At the r²SCAN level, a pair of Mg_Sc and Sc_Mg antisite defects in trigonal Sc9Mg3O2 [P-3m1] (charge: 0) shows an energy cost of swapping two nearby atoms of 0.74 eV.
At the r²SCAN level, a pair of Ga_La and La_Ga antisite defects in orthorhombic LaGaO3 [Pnma] (charge: 0) shows an energy cost of swapping two nearby atoms of 5.13 eV.
At the r²SCAN level, La and Rh on each other's sites in La2Rh7 [R-3m] (charge: 0) shows an energy cost of swapping two nearby atoms of 2.19 eV.
At the r²SCAN level, a pair of Cd_Pb and Pb_Cd antisite defects in monoclinic Pb2CdTeO6 [C2/c] (charge: 0) shows an energy cost of swapping two nearby atoms of 0.80 eV.
According to r²SCAN, a pair of Ge_Zr and Zr_Ge antisite defects in orthorhombic Zr3GeO [Cmcm] (charge: 0) has an energy cost of swapping two nearby atoms of 4.70 eV.
According to r2SCAN+rVV10, a pair of Al_Cd and Cd_Al antisite defects in rhombohedral CdAlBiTe [R3m] (charge: 0) has an energy cost of swapping two nearby atoms of 0.43 eV.
At the r2SCAN+rVV10 level, a pair of Rb_Te and Te_Rb antisite defects in hexagonal RbMo3Te3 [P63/m] (charge: 0) (remark: ends as another defect, in which an exchanged atom lies far from the site that it was given) shows an energy cost of swapping two nearby atoms of 4.67 eV.
At the r2SCAN+U level, a pair of Co_Y and Y_Co antisite defects in triclinic Y2Co(SO4)2(TeO3)2 [P-1] (charge: 0) shows an energy cost of swapping two nearby atoms of 2.10 eV.
At the r²SCAN level, Ge and Hf on each other's sites in HfGe2 [Cmcm] (charge: 0) shows an energy cost of swapping two nearby atoms of 3.18 eV.
According to r²SCAN, Pd and Sn on each other's sites in ErPdSn [P-62m] (charge: 0) has an energy cost of swapping two nearby atoms of 1.43 eV.
According to r²SCAN, one boron and one zinc atom with their lattice sites swapped in trigonal BaZn3B2O6F2 [P-3] (charge: 0) has an energy cost of swapping two nearby atoms of 2.52 eV.
According to r²SCAN, a pair of Ba_Mo and Mo_Ba antisite defects in rhombohedral Ba3Mo2O9 [R-3c] (charge: 0) (remark: ends as another defect, in which an exchanged atom lies far from the site that it was given) has an energy cost of swapping two nearby atoms of 5.85 eV.